First-principles data

compound & symmetry & system & functional & result \\
\hline
rhombohedral Au$_{3}$S$_{3}$Sb & R3c & Au monovacancy ($\mathrm{V_{Au}}$), at the chemical potential limit most favorable to the defect & r²SCAN with HSE06 band edges & formation energy with Fermi level at valence band top (charge +2) 1.25 eV; formation energy with Fermi level at valence band top (charge +1) 1.50 eV; formation energy with Fermi level at valence band top (charge 0) 1.06 eV; formation energy with Fermi level at valence band top (charge -1) 1.48 eV; formation energy with Fermi level at valence band top (charge -3) 6.03 eV \\
CaNi2Si & P63/mmc & neutral Ca vacancy, Ca-rich & r2SCAN meta-GGA & unrelaxed formation energy 3.34 eV; change of net moment 0.0 μB \\
tetragonal NiO$_{6}$ReSr$_{2}$ & I4/m & - & r2SCAN meta-GGA & theoretical band gap 0.00 eV \\
monoclinic zirconium dioxide (ZrO$_{2}$) & P2$_{1}$/c & Sb interstitial migration, monoclinic, singly negative & r2SCAN meta-GGA & migration barrier (within the (1 0 0) plane) 1.68 eV; upper bound on the migration barrier (in all three dimensions) 2.37 eV \\